r²SCAN predicts that Li2FeCoO4 in I-4m2 (remark: doubtful: it includes the strain energy of another functional's geometry) has an E − E(C2/m) of 99.06 meV/atom.

PET-OMAD-S (machine-learned potential) gives a sheet of BiI3 a min. optical phonon freq. at Γ (imag. as negative) of 22.34 cm⁻¹.

GGA-PBE gives Cd₂Hg₂S₃Se in #156 ((101̄0) in-plane biaxial strain of -2%) (remark: without LO-TO splitting) a top zone-centre optical mode of 278 cm⁻¹.

GGA-PBEsol gives LuTi₂S₄I in #123 a mean atomic volume of 24.3 Å³ per atom.

MACE-MPA-0 (machine-learned potential) gives CrMoN₂ in #123 a C11 of 242.6 GPa, a C12 of 263.9 GPa, a C13 of 72.24 GPa, a C33 of 440.2 GPa and a C44 of -9.88 GPa.

HSE06@PBE predicts that ordered In₀.₇₅Al₀.₂₅N in #12 (under uniaxial strain of +1% in the [001] direction) has a theoretical lowest direct bandgap of 2.340 eV.

PBE+D3(BJ) gives AlLuO₃ in #156 a mean atomic volume of 11.6 Å³ per atom.

LDA gives AgInCl₄ in #12 a bulk modulus B0 of 24 GPa.

LDA predicts that Ge3Ta5C5Sn3 in P3m1 (at 8 GPa) has an average DOS within approximately ±0.4 eV of the Fermi level of 0.525 states/eV per atom.

PET-OMat-S (machine-learned potential) gives MnFe₆Pt₂Ni in #99 a min. optical phonon freq. at Γ (imag. as negative) of 57.30 cm⁻¹.

MACE-MPA-0 (machine-learned potential) gives lithium metaarsenate in #167 a min. optical phonon freq. at Γ (imag. as negative) of 46.38 cm⁻¹.

GFN1-xTB (tight binding) predicts that Ga₄AlAs₄Sb in #44 (under uniaxial strain of -2.4% in the [001] direction) has a mean atomic volume of 24.4 Å³ per atom.

PBE+U predicts that Rb2Co3MnF12 in R-3m has an E_f of -2.60 eV per atom.

GGA-PBE gives CoNi₃Ge₂Si₂ in #6 (ε = +3% along [010], all other strain components zero) an average DOS within approximately ±0.2 eV of the Fermi level of 0.320 states/eV per atom.

GGA-PBE gives Mg2HfO4 in Imma a theoretical band gap of 4.31 eV.

AM05+SOC gives RuSi₂ in #225 an average DOS within approximately ±0.2 eV of the Fermi level of 0.724 states/eV per atom and a mean magnitude of the group velocity on the Fermi surface of 5.701 10⁵ m/s.

GGA-PBE gives MoRu₂ in #227 an average DOS within approximately ±0.2 eV of the Fermi level of 1.412 states/eV per atom.

HSEsol predicts that Sc2InGaO6 in R3 has a theoretical band gap of 4.79 eV.

GGA-PBE predicts that rhombohedral lithium niobate in #161 (under uniaxial strain of +1.6% in the [112̄0] direction) has a lattice constant a of 5.195 angstrom, a cell length c of 13.97 angstrom, a density of 4.466 g/cc, a mean nearest-neighbour distance of 1.924 angstrom, a shortest Nb–neighbor distance in the first coordination shell of 1.876 angstrom and a maximum first-shell bond length around niobium of 1.902 angstrom. Measurements on unstrained LiNbO3 (R3c) find a density of 4.7 g/cm³ (single crystal, Li-deficient). Measurements on unstrained LiNbO3 (trigonal, R3c) find a = 5.15 Å (298 K).

GGA-PBEsol gives ordered In₀.₇₅Ga₀.₂₅N in #215 a mean atomic volume of 14.3 Å³ per atom.

GGA-PBE predicts that TaNBr in #65 (P = 6 GPa) has a mean atomic volume of 16.7 Å³ per atom.

PET-OMat-S (machine-learned potential) predicts that Ta3WVC5 in R3m has a C44 of 208.1 GPa.

GGA-PBEsol gives ZrTi3O8 in Cm (+3% biaxial strain in the (010) plane, other dimensions held) a mean nearest-neighbour distance of 1.932 angstrom, a shortest Ti–neighbor distance in the first coordination shell of 1.843 angstrom and a maximum first-shell bond length around titanium of 2.252 angstrom.

LDA predicts that Fe₂CoPd in #38 has an average DOS within approximately ±0.4 eV of the Fermi level of 1.066 states/eV per atom, a spin polarization near EF of -52.89 % and a maximum spin magnetic moment on a single atom of 2.777 μB.